{"compound": "CuCl₂", "space_group": "No. 15", "method": "PBE, unrelaxed", "avg. AM spin splitting (DFT-PBE) [eV]": 0.079, "max. AM spin splitting (DFT-PBE) [eV]": 0.30, "maximum local magnetic moment (PBE) [μ_B]": 0.50}
{"compound": "Cr₆Cu₃Li₄Se₁₂", "space_group": "No. 1", "method": "r2SCAN+rVV10", "largest local moment [μ_B]": 3.50, "μ_0M_s [T]": 0.49, "abs((N_↑ − N_↓)/(N_↑ + N_↓)) at EF [%]": 100, "energy change from FM to the most stable non-FM ordering [meV per magnetic atom]": 13}
{"compound": "SnCeCl₆", "space_group": "No. 163", "method": "r2SCAN+rVV10", "density ρ [g cm⁻³]": 3.37, "decomposition energy ΔEd (compound minus competing phases) [meV atom⁻¹]": 115, "cohesive energy (E_coh) [eV atom⁻¹]": 3.82}
{"compound": "CaLiN", "space_group": "No. 216", "method": "r²SCAN", "average volume per atom [A^3/atom]": 14.0}
{"compound": "Fe₄SrBa₃O₁₀", "space_group": "No. 5", "method": "r²SCAN", "density ρ [g cm⁻³]": 5.19, "decomposition energy ΔEd (compound minus competing phases) [meV atom⁻¹]": 36, "cohesive energy (E_coh) [eV atom⁻¹]": 5.37}
{"compound": "K2B2S3O13", "space_group": "C2", "method": "HSE06", "computed bandgap [eV]": 8.03}
{"compound": "Fe₅K₂S₆", "space_group": "No. 22", "method": "r²SCAN", "magnetization M [μ_B/atom]": 0.00}
{"compound": "Ni₄ThP₂", "space_group": "No. 136", "method": "r²SCAN", "remark": "the magnetic order is undecided", "largest local moment [μ_B]": 0.20, "μ_0M_s [T]": 0.10, "abs((N_↑ − N_↓)/(N_↑ + N_↓)) at EF [%]": 24, "energy change from FM to the most stable non-FM ordering [meV per magnetic atom]": 3}
{"compound": "URbO₃Cl", "space_group": "No. 11", "method": "r2SCAN+rVV10", "magnetization M [μ_B/atom]": 0.00}
{"compound": "PbLuAuS3", "space_group": "Cmc21", "method": "rev-vdW-DF2", "average volume per atom [A^3/atom]": 24.0}
{"compound": "Ti₂LaBaO₆", "space_group": "No. 225", "method": "r2SCAN+U", "average volume per atom [A^3/atom]": 12.5}
{"compound": "CdLiF₃", "space_group": "No. 161", "method": "r²SCAN", "density ρ [g cm⁻³]": 5.09, "decomposition energy ΔEd (compound minus competing phases) [meV atom⁻¹]": 46, "cohesive energy (E_coh) [eV atom⁻¹]": 3.78}